First-principles data

Q: What does HSE06 give for Er replacing Mg ($\mathrm{Er_{Mg}}$) in ordered Mg$_{0.25}$Zn$_{0.75}$Se (P-43m, no. 215) (ordered alloy)?
A: The shortest Er–Se bond length, q = +1 is 2.68 Å and the displacement of Er from the lattice site in charge state +1 is 0.01 Å.

Task: estimate the HSE06 result for Er replacing Cd ($\mathrm{Er_{Cd}}$) in hexagonal cadmium selenide.
Answer: shortest Er–Se bond length, q = +1 2.71 Å and displacement of Er from the lattice site in charge state +1 0.05 Å